Calculated properties

Q: What does HSE06 give for Ba₂Se₆SnTi (Fm-3m, no. 225)?
A: The energy of formation is -1.22 eV/atom.

Q: What does r2SCAN give for Mg₃SnTe₄ (P4/mmm, no. 123)?
A: The energy of formation is -0.78 eV/atom.

Task: estimate the PET-OMat-S (machine-learned potential) result for Au₂CaSiTe₄ (I-42m, no. 121).
Answer: energy of formation -0.38 eV/atom

Q: What does MS0 give for Al₄O₈Sn (C2/m, no. 12) (remark: doubtful: it includes the strain energy of another functional's geometry)?
A: The energy of formation is -2.91 eV/atom.

Task: estimate the vdW-DF-cx result for Ge₁₁Si₅ (P3m1, no. 156) (remark: doubtful: it includes the strain energy of another functional's geometry).
Answer: energy of formation 0.03 eV/atom

Q: What does PBEsol give for Al₄La₂MgZn₃ (P-4m2, no. 115)?
A: The energy of formation is -0.38 eV/atom.

Q: What does PET-OMat-S (machine-learned potential) give for Au₂Ga₂SeTe₃ (C2, no. 5)?
A: The energy of formation is -0.26 eV/atom.

Q: What does PET-MAD-S 1.6 (machine-learned potential) give for PdRh₂Sn (I4/mmm, no. 139)?
A: The energy of formation is -0.31 eV/atom.

Task: estimate the r2SCAN+rVV10 result for Al₄Ca₃Sn₂ (P-62m, no. 189).
Answer: energy of formation -0.44 eV/atom

Q: What does PBEsol give for SrGaSi (I41md)?
A: The energy of formation is -0.47 eV/atom.

Task: estimate the PET-OMat-S+D3(BJ) (machine-learned potential) result for AlIn2GaTe2SeS (Cm).
Answer: energy of formation -0.43 eV/atom

Task: estimate the r2SCAN+rVV10 result for Bi₂TeZn (R3m, no. 160) (remark: doubtful: it includes the strain energy of another functional's geometry).
Answer: energy of formation -0.15 eV/atom